## amorphous SiO2 bearing 2.1 O-bound trimethylsilyl (TMS) groups and 2.1 OH per square nanometer, band of the bend of OH bonded to Si (mixed with the Si-O stretch of OH bonded to Si; motion of the slab's own bonds; one mode per cell), 1.5 nm² per periodic cell
r2SCAN+rVV10 results
remark: not checked against measurements; one small patch, and a learned potential made the glass
infrared intensity (per cell, field normal to the surface): 2.6 km/mol